Simulation summary

Fe₂MnNi₉ (P4/mmm) by MEAM (force field) → bulk modulus K 182 GPa
Al₂AsP (R3m) by GGA-PBEsol → bulk modulus K 76 GPa
Mn₂MoO₇Ti (Cm) by MACE-MPA-0 (machine-learned potential) → bulk modulus K 104 GPa
Cd₂SeTe (P4̄m2) by LDA → bulk modulus K 50 GPa
AlGaNSb (Pmc2₁) by MACE-MPA-0 (machine-learned potential) (remark: doubtful: it relaxed to a cell whose proportions differ from the given one's by over 8%) → bulk modulus K 80 GPa
Cs2NaYF6 (Fm-3m), on the lattice of Cs2NaBiF6 by GGA-PBE → bulk modulus K 24 GPa
wurtzite InN (P63mc) by LDA → bulk modulus K 144 GPa; vs measured: bulk modulus 125.5 GPa (wurtzite, fitted with unusually high pressure derivative 12.7, angle-dispersive X-ray diffraction)
cubic antiperovskite OSnSr₃ by GGA-PBEsol → bulk modulus K 49 GPa